DFT results

Q: What does PET-OMat-S (machine-learned potential) give for Ga₂In₅N₇ in R3m?
A: The volume is 14.9 Å³/atom.

Q: What does DFT-PBE give for HfSiC₂ in P4̄m2?
A: The formation energy is -0.05 eV/atom.